Calculated properties

When GeBi2SeTe3 (space group R3m, no. 160) ((11-20)-plane biaxial strain: +3.6%, cell clamped out of plane) is calculated with r²SCAN+rVV10, the mean nearest-neighbor separation is 2.973 Å, the minimum first-shell coordination distance d_min of Ge is 2.841 Å and the distance from germanium to the furthest atom in its first coordination sphere is 3.360 Å.
When SiO2 (space group I-42d) is calculated with PBEsol0 (remark: doubtful: it includes the strain energy of another functional's geometry), the total-energy difference E − E_C2221 is -1.95 meV/atom.
When Mg2CdBN3 (space group P63/mmc) is calculated with AM05, the computed electronic band gap is 0.00 eV.
When ordered GaP0.25As0.25Sb0.5 (space group P3m1, no. 156) is calculated with TASK (remark: doubtful: so small a gap may close between the k-points), the computed electronic band gap is 0.05 eV.
When ordered In0.5Ga0.5Se0.5Te0.5 (space group P3m1, no. 156) (-0.5% equibiaxial strain in (0001)) is calculated with LDA, the mean atomic volume is 28.1 Å³ per atom.
We ran r²SCAN on CsGaH4 (space group F-43m, no. 216) (remark: without LO-TO splitting) and found that its highest-frequency Γ mode without LO–TO splitting is 1850 cm-1.
When ordered In0.25Ga0.75Sb0.75As0.25 (space group Cm, no. 8) is calculated with LDA, the N(E) within ~0.2 eV of E_F is 0.035 states/eV per atom.
We ran HSE06 on PtPdSe4 (space group P21/c, no. 14) (+3% equibiaxial strain in (001)) and found that its computed electronic band gap is 0.47 eV.